Simulation summary

| Crystal | Symmetry | System | Theory | Remark | Result |
|---|---|---|---|---|---|
| GaZn₂NO₂ | No. 36 | germanium replacing gallium, 1 out of 6 | HSE06 | doubtful: it includes the strain energy of another functional's geometry | substitution energy 1.64 eV |
| MnFeSi2 | P21 | neutral Mn vacancy, 32-atom cell, from the pure elements | HSE06 | doubtful: it includes the strain energy of another functional's geometry | energy of formation 0.79 eV |
| Sn₃Ru₂Ti₃ | No. 189 | (10-10) surface, slab thickness = 12.6 Å | r2SCAN | - | γ_surf 1.70 J/m² |
| Sn₃TaS₈ | No. 10 | neutral sulfur vacancy defect (site 2 of 4), 24-atom supercell, referenced to the pure elements | rVV10 | - | energy of formation 1.49 eV |
| Rb₂Te₅ | No. 12 | neutral tellurium vacancy defect (3-fold site), 28-site supercell | RS-DDH | - | calculated widest gap in the density of states around E_F 1.106 eV; calculated E_LUMO − E_HOMO 1.106 eV |
| Sn₂TiS₆ | - | atomically thin sheet | N12-SX | - | electron affinity (EA) 5.90 eV |
| Zn₂ZrY | No. 225 | (110) surface, slab thickness = 4.8 Å | r2SCAN | - | γ_surf 1.19 J/m² |
| Zr₄C₂SbS | No. 187 | scandium replacing zirconium (site 1 of 2), 1 out of 16 | PET-OMat-S (machine-learned potential) | - | substitution energy -0.03 eV |
| AlMg₃Sr₄ | No. 123 | neutral magnesium vacancy defect (8-fold site), 32-site supercell | HSE06 | - | mean density of states in a window of roughly ±0.4 eV centred on E_F 0.641 states/eV per atom |
| USb₂O₆ | No. 12 | - | r²SCAN+D3(BJ) | - | mean interlayer distance 4.939 Å |
| BaAs2P | C2/m | (001) surface, 13.5 Å film | r2SCAN | - | electron affinity (EA) 3.25 eV |
| AlTa₂C MAX phase | No. 194 | zirconium replacing tantalum, dopant: Zr, 25% | OFR2 | - | mean density of states in a window of roughly ±0.4 eV centred on E_F 0.332 states/eV per atom |
| CuSe₂Cl | No. 14 | atomically thin sheet, 5-layer slab | HSE06+D3(BJ) | - | valence band maximum below the vacuum level 6.39 eV |
| V₂WNbS₈ | No. 44 | phosphorus replacing sulfur (site 2 of 4), 1 out of 16 | r2SCAN | doubtful: it includes the strain energy of another functional's geometry | substitution energy 1.38 eV |
| CoLaBC | No. 129 | (001) surface, slab thickness = 7.7 Å | r2SCAN | - | mean density of states in a window of roughly ±0.2 eV centred on E_F 0.742 states/eV per atom; maximum atom-resolved spin moment 0.839 μ_B |
| Zn₁₀AuPt₄ | No. 12 | neutral native zinc interstitial, 45-site supercell | r2SCAN | - | mean density of states in a window of roughly ±0.4 eV centred on E_F 0.317 states/eV per atom |